Crystal & Space group & Method & Remark & Result \\
\hline
MgZnCl4 & C2/m & PBE+D3(BJ) & - & polycrystalline shear modulus in the Voigt-Reuss-Hill approximation 11.99 GPa; Hill-averaged Young's modulus 30.63 GPa \\
Hf2ZrS6 & C2/m & SevenNet-l3i5+D3(BJ) (machine-learned potential) & - & polycrystalline shear modulus in the Voigt-Reuss-Hill approximation 27.91 GPa; Hill-averaged Young's modulus 69.27 GPa \\
orthorhombic SnSiO$_{4}$ & C222$_{1}$ & PBEsol & - & polycrystalline shear modulus in the Voigt-Reuss-Hill approximation 15.80 GPa; Hill-averaged Young's modulus 30.56 GPa \\
monoclinic indium aluminum gallium antimonide In$_{8}$AlGaSb$_{10}$ & Cm & MACE-MPA-0+D3(BJ) (machine-learned potential) & - & polycrystalline shear modulus in the Voigt-Reuss-Hill approximation 18.55 GPa; Hill-averaged Young's modulus 49.15 GPa; highest Gamma-point phonon wavenumber of the calculated cell 304.9 cm^-1; enthalpy of mixing ΔH$_{mix}$ from the Imm2 end members In$_{4}$GaSb$_{5}$ and In$_{4}$AlSb$_{5}$ -0.383 meV/atom; Poisson's ratio ν$_{H}$ in the Hill approximation 0.325; H$_{V}$ (empirical estimate) 2.801 GPa \\
orthorhombic MoW$_{2}$S$_{6}$O$_{3}$ & Cmmm & PET-MAD-S 1.6 (machine-learned potential) & - & polycrystalline shear modulus in the Voigt-Reuss-Hill approximation 63.25 GPa; Hill-averaged Young's modulus 157.8 GPa; highest Gamma-point phonon wavenumber of the calculated cell 565.6 cm^-1 \\
monoclinic Zn$_{2}$Cd$_{4}$Se$_{3}$Te$_{3}$ & Cm & PET-MAD-S 1.6 (machine-learned potential) & - & polycrystalline shear modulus in the Voigt-Reuss-Hill approximation 16.69 GPa; Hill-averaged Young's modulus 44.56 GPa \\
orthorhombic iron nickel boride FeNiB & Ima2 & MACE-MPA-0 (machine-learned potential) & - & polycrystalline shear modulus in the Voigt-Reuss-Hill approximation 118.9 GPa; Hill-averaged Young's modulus 305.2 GPa \\
Pb5S3Te2 & R-3m & PET-MAD-S 1.6 (machine-learned potential) & - & polycrystalline shear modulus in the Voigt-Reuss-Hill approximation 24.23 GPa; Hill-averaged Young's modulus 62.30 GPa; stiffness matrix element C11 79.57 GPa; stiffness matrix element C12 27.64 GPa; stiffness matrix element C13 38.74 GPa; stiffness matrix element C33 66.77 GPa \\
L12 AuAg$_{3}$ & - & PET-OMAD-S (machine-learned potential) & - & polycrystalline shear modulus in the Voigt-Reuss-Hill approximation 41.59 GPa; Hill-averaged Young's modulus 112.1 GPa; ΔE$_{mix}$ vs. Fm-3m Ag and Fm-3m Au -40.57 meV/atom \\
ScGaO3 & C2/m & PBEsol & - & polycrystalline shear modulus in the Voigt-Reuss-Hill approximation 65.03 GPa; Hill-averaged Young's modulus 170.9 GPa; Poisson's ratio ν$_{H}$ in the Hill approximation 0.314; polycrystalline P-wave velocity 7.220 km s⁻¹; polycrystalline shear wave velocity 3.762 km s⁻¹ \\
orthorhombic NbZr$_{2}$Hf$_{2}$C$_{3}$N$_{2}$ & Imm2 & PET-MAD-S 1.6 (machine-learned potential) & - & polycrystalline shear modulus in the Voigt-Reuss-Hill approximation 160.4 GPa; Hill-averaged Young's modulus 390.3 GPa; highest Gamma-point phonon wavenumber of the calculated cell 606.8 cm^-1; enthalpy of mixing ΔH$_{mix}$ from the Imm2 end members Hf$_{4}$NbC$_{3}$N$_{2}$ and Zr$_{4}$NbC$_{3}$N$_{2}$ -3.849 meV/atom; Poisson's ratio ν$_{H}$ in the Hill approximation 0.216; polycrystalline P-wave velocity 6.819 km s⁻¹ \\
CuAu-ordered Ga$_{2}$AsP & - & GFN1-xTB (tight binding) & - & polycrystalline shear modulus in the Voigt-Reuss-Hill approximation 32.37 GPa; Hill-averaged Young's modulus 82.92 GPa; highest Gamma-point phonon wavenumber of the calculated cell 300.2 cm^-1; enthalpy of mixing ΔH$_{mix}$ from the F-43m end members GaAs and GaP -20.54 meV/atom; Poisson's ratio ν$_{H}$ in the Hill approximation 0.281; polycrystalline P-wave velocity 4.915 km s⁻¹ \\
Cd3Zn3Se3Te2S & Cm & PET-OMat-S (machine-learned potential) & - & polycrystalline shear modulus in the Voigt-Reuss-Hill approximation 19.48 GPa; Hill-averaged Young's modulus 51.22 GPa; highest Gamma-point phonon wavenumber of the calculated cell 252.2 cm^-1; enthalpy of mixing ΔH$_{mix}$ from the R3m end members CdZnSeTe and CdZnSeS -2.468 meV/atom \\
tetragonal Cu$_{2}$AuAsS$_{4}$ & P-42m & PET-OMat-S (machine-learned potential) & - & polycrystalline shear modulus in the Voigt-Reuss-Hill approximation 19.41 GPa; Hill-averaged Young's modulus 53.32 GPa; stiffness matrix element C11 87.84 GPa; stiffness matrix element C12 63.87 GPa; stiffness matrix element C13 61.42 GPa; stiffness matrix element C33 83.46 GPa \\
Mg4Ge2SnSiN8 & P1 & PET-OMAD-S (machine-learned potential) & - & polycrystalline shear modulus in the Voigt-Reuss-Hill approximation 80.24 GPa; Hill-averaged Young's modulus 203.8 GPa; highest Gamma-point phonon wavenumber of the calculated cell 810.5 cm^-1; enthalpy of mixing ΔH$_{mix}$ from the Pc end members Mg$_{2}$GeSiN$_{4}$ and Mg$_{2}$GeSnN$_{4}$ -0.090 meV/atom \\
orthorhombic magnesium zinc oxide MgZnO$_{2}$ & Cmmm & PBE & - & polycrystalline shear modulus in the Voigt-Reuss-Hill approximation 35.89 GPa; Hill-averaged Young's modulus 97.40 GPa \\
orthorhombic molybdenum tungsten oxide MoW$_{2}$O$_{9}$ & Cmmm & PBE+U & - & polycrystalline shear modulus in the Voigt-Reuss-Hill approximation 109.1 GPa; Hill-averaged Young's modulus 269.7 GPa; Poisson's ratio ν$_{H}$ in the Hill approximation 0.236; polycrystalline P-wave velocity 7.586 km s⁻¹; polycrystalline shear wave velocity 4.458 km s⁻¹; θ$_{D}$ from the mean sound velocity 592.4 K \\
tetragonal Ge$_{5}$SiN$_{8}$ & I-4 & SevenNet-0 (machine-learned potential) & - & polycrystalline shear modulus in the Voigt-Reuss-Hill approximation 96.90 GPa; Hill-averaged Young's modulus 247.8 GPa; stiffness matrix element C11 257.9 GPa; stiffness matrix element C12 146.4 GPa; stiffness matrix element C13 148.2 GPa; stiffness matrix element C33 278.7 GPa \\
Cd2HgSeTe2 & P3m1 & Stillinger-Weber (force field) & - & polycrystalline shear modulus in the Voigt-Reuss-Hill approximation 20.31 GPa; Hill-averaged Young's modulus 53.08 GPa; stiffness matrix element C11 75.09 GPa; stiffness matrix element C12 32.02 GPa; stiffness matrix element C13 29.87 GPa; stiffness matrix element C33 78.26 GPa \\
InGaSe2 & R3m & PET-OMAD-S+D3(BJ) (machine-learned potential) & - & polycrystalline shear modulus in the Voigt-Reuss-Hill approximation 19.97 GPa; Hill-averaged Young's modulus 50.49 GPa; stiffness matrix element C11 79.85 GPa; stiffness matrix element C12 28.32 GPa; stiffness matrix element C13 16.26 GPa; stiffness matrix element C33 51.25 GPa \\
Pt2CuAl6 & I4/mmm & SevenNet-0 (machine-learned potential) & - & polycrystalline shear modulus in the Voigt-Reuss-Hill approximation 25.34 GPa; Hill-averaged Young's modulus 70.64 GPa; stiffness matrix element C11 145.6 GPa; stiffness matrix element C12 77.30 GPa; stiffness matrix element C13 102.3 GPa; stiffness matrix element C33 148.9 GPa \\
monoclinic PtIrGeSi & P2$_{1}$/m & PET-OMat-S (machine-learned potential) & - & polycrystalline shear modulus in the Voigt-Reuss-Hill approximation 80.38 GPa; Hill-averaged Young's modulus 209.4 GPa \\
tetragonal SnTiSrBaO$_{6}$ & I-4 & rigid-ion Morse (force field) & doubtful & polycrystalline shear modulus in the Voigt-Reuss-Hill approximation 90.53 GPa; Hill-averaged Young's modulus 228.4 GPa; highest Gamma-point phonon wavenumber of the calculated cell 832.4 cm^-1; Poisson's ratio ν$_{H}$ in the Hill approximation 0.262; polycrystalline P-wave velocity 6.732 km s⁻¹; polycrystalline shear wave velocity 3.825 km s⁻¹ \\
orthorhombic InAl$_{3}$PAs$_{3}$ & Amm2 & SevenNet-l3i5 (machine-learned potential) & - & polycrystalline shear modulus in the Voigt-Reuss-Hill approximation 31.87 GPa; Hill-averaged Young's modulus 82.04 GPa; enthalpy of mixing ΔH$_{mix}$ from the Amm2 end members In$_{4}$PAs$_{3}$ and Al$_{4}$PAs$_{3}$ 8.991 meV/atom; Poisson's ratio ν$_{H}$ in the Hill approximation 0.287; H$_{V}$ (empirical estimate) 4.812 GPa; polycrystalline P-wave velocity 5.260 km s⁻¹ \\
Pb2ZrNbO6 & Fm-3m & MACE-MPA-0 (machine-learned potential) & - & polycrystalline shear modulus in the Voigt-Reuss-Hill approximation 44.53 GPa; Hill-averaged Young's modulus 122.1 GPa; highest Gamma-point phonon wavenumber of the calculated cell 672.5 cm^-1; Poisson's ratio ν$_{H}$ in the Hill approximation 0.371; polycrystalline P-wave velocity 5.192 km s⁻¹; polycrystalline shear wave velocity 2.353 km s⁻¹ \\
orthorhombic nickel aluminum bismuth antimonide Ni$_{12}$Al$_{2}$BiSb & Fmm2 & MACE-MPA-0 (machine-learned potential) & - & polycrystalline shear modulus in the Voigt-Reuss-Hill approximation 56.11 GPa; Hill-averaged Young's modulus 151.1 GPa; highest Gamma-point phonon wavenumber of the calculated cell 288.8 cm^-1; enthalpy of mixing ΔH$_{mix}$ from the Pmm2 end members Ni$_{6}$AlBi and Ni$_{6}$AlSb 0.463 meV/atom; Poisson's ratio ν$_{H}$ in the Hill approximation 0.347; polycrystalline P-wave velocity 5.109 km s⁻¹ \\
orthorhombic rubidium yttrium cadmium arsenide RbYCdAs$_{2}$ & Cmc2$_{1}$ & PET-OMat-S (machine-learned potential) & - & polycrystalline shear modulus in the Voigt-Reuss-Hill approximation 22.00 GPa; Hill-averaged Young's modulus 55.46 GPa \\
triclinic In$_{10}$Sb$_{3}$PAs$_{6}$ & P1 & PET-MAD-S 1.6 (machine-learned potential) & - & polycrystalline shear modulus in the Voigt-Reuss-Hill approximation 23.63 GPa; Hill-averaged Young's modulus 61.58 GPa; highest Gamma-point phonon wavenumber of the calculated cell 291.3 cm^-1; enthalpy of mixing ΔH$_{mix}$ from the C2 end members In$_{5}$P$_{2}$As$_{3}$ and In$_{5}$Sb$_{2}$As$_{3}$ 6.146 meV/atom; Poisson's ratio ν$_{H}$ in the Hill approximation 0.303; H$_{V}$ (empirical estimate) 3.568 GPa \\
Al5Ga7C3 & P1 & SevenNet-l3i5 (machine-learned potential) & - & polycrystalline shear modulus in the Voigt-Reuss-Hill approximation 15.02 GPa; Hill-averaged Young's modulus 41.26 GPa; highest Gamma-point phonon wavenumber of the calculated cell 1676 cm^-1; enthalpy of mixing ΔH$_{mix}$ from the R-3m end members Ga$_{4}$C and Al$_{4}$C -34.28 meV/atom \\
trigonal aluminum indium nitride AlIn$_{5}$N$_{6}$ & P31m & PBE & - & polycrystalline shear modulus in the Voigt-Reuss-Hill approximation 61.57 GPa; Hill-averaged Young's modulus 159.9 GPa; enthalpy of mixing ΔH$_{mix}$ from the P63mc end members InN and AlN 20.64 meV/atom; Poisson's ratio ν$_{H}$ in the Hill approximation 0.299; H$_{V}$ (empirical estimate) 9.297 GPa; polycrystalline P-wave velocity 5.824 km s⁻¹ \\
Ca4Ti2SiGeO12 & I4/mmm & rigid-ion Morse (force field) & - & polycrystalline shear modulus in the Voigt-Reuss-Hill approximation 111.1 GPa; Hill-averaged Young's modulus 280.6 GPa; highest Gamma-point phonon wavenumber of the calculated cell 950.2 cm^-1; Poisson's ratio ν$_{H}$ in the Hill approximation 0.262; polycrystalline P-wave velocity 9.016 km s⁻¹; polycrystalline shear wave velocity 5.118 km s⁻¹ \\
Cr2AlAs & P21 & SevenNet-l3i5 (machine-learned potential) & - & polycrystalline shear modulus in the Voigt-Reuss-Hill approximation 58.30 GPa; Hill-averaged Young's modulus 155.1 GPa; Poisson's ratio ν$_{H}$ in the Hill approximation 0.330; polycrystalline P-wave velocity 6.076 km s⁻¹; polycrystalline shear wave velocity 3.058 km s⁻¹; θ$_{D}$ from the mean sound velocity 426.6 K \\